Calculated properties

GFN1-xTB (tight binding) predicts that tetragonal Ge3Sn (P-4m2, #115) has an elastic tensor component C44 of 25.81 GPa, an isotropic Poisson ratio (VRH) of 0.355, a H_V (empirical estimate) of 3.245 GPa, a longitudinal sound speed in the polycrystalline material of 4.238 km s⁻¹, an aggregate shear-wave velocity V_S of 2.008 km s⁻¹ and an elastic-constant Debye temperature T_D of 226.4 K.
GGA-PBEsol predicts that InGa3O6 (R3) (-1% biaxial strain in the (0001) plane) has a lattice constant a of 5.083 Å, a c lattice constant of 13.82 Å, a crystallographic density D_x of 6.767 g/cm^3, a mean nearest-neighbour distance of 1.946 Å, a d_min(Ga–first shell) of 1.920 Å and a longest Ga bond length in the first coordination shell of 2.100 Å.